First-principles data

TiCo₂Ni (No. 123)
functional: DFT (r2SCAN)
remark: doubtful
lattice parameter along the a axis: 3.541 angstrom
lattice parameter c: 3.688 angstrom

KVS₂O₈ (No. 12), neutral H interstitial, 36-atom supercell, referenced to the pure elements
functional: mBEEF
remark: doubtful: it includes the strain energy of another functional's geometry
defect formation energy: 0.75 eV